Simulation summary

the Σ43 (335)[1-10] symmetric tilt grain boundary in rock-salt TiN by RPBE (remark: not checked against measurements) => GB energy 2.268 J/m²